| compound | symmetry | case | method | remark | result |
|---|---|---|---|---|---|
| W3TaMo2B2P2 | Pm | - | TPSS | - | DOS near E_F (about ±0.4 eV) 0.520 states/eV per atom |
| BiGa | - | (110)-cut slab, about 9 Å thick, with P for the outermost Bi | GGA-PBE | doubtful | DOS near E_F (about ±0.2 eV) 0.098 states/eV per atom |